Simulation summary

When orthorhombic cesium iron oxide (Cs₂FeO₄) (Pnma, No. 62) is calculated with r2SCAN+U shifted to the HSE06 gap, the refractive index at long wavelengths is 1.88, the electronic permittivity is 3.52, the refractive index at 589 nm is 1.95, the birefringence at long wavelengths is 0.016, the birefringence at 589 nm is 0.018 and the Abbe number is 15.
We ran r²SCAN on rhombohedral promethium cobalt hydride (PmCoH₆) (R3̄m, No. 166) and found that its volume is 8 Å³ per atom.